## otherwise clean Si(001)-(2×1) with rebonded SB step edges, reaction Br* + H* → HBr(g) (recombinative desorption) at two neighbouring rebonded atoms at a step's foot (Si-Br and Si-H), 4.73 nm² supercell
r2SCAN+rVV10 results
remark: a structure isn't fully relaxed; other bonds change too; the steps were kept buckled, though a level form with spins is lower in some methods
zero-point energy correction to the reaction energy to the separated products: -0.10 eV